Simulation summary

Crystal	System	Theory	Remark	Shortest bond from adsorbate Cl to surface Sn [Å]	Largest change in Cl-Cl bond length on adsorption [Å]
Cl2 adsorbed on bare rutile SnO2(110)	coverage 0.78 per nm², intact	r²SCAN+rVV10	at best metastable, as a reacted form is lower in r2SCAN+rVV10	2.73	0.090